At the TASK level, interstitial O near the interface of Hf0.5Zr0.5O2/SiO2 on Si(001) (0.6 Å into the Si from interface 1, the upper (001) face of Si against SiO2, bonded to 2 Si at charge 0) (remark: one site in one model; shallow levels aren't counted; the defect moves or rebonds away from this site) shows a stable charge across the gap of Si of 0.00 e.

At the HSE06 level, Al_Si + H near the SiO2/Si(001) interface (located in Si, interface 1 at a distance of 3.6 Å) (remark: one site in one model; shallow levels aren't counted) shows a stable charge across the gap of Si of 0.00 e.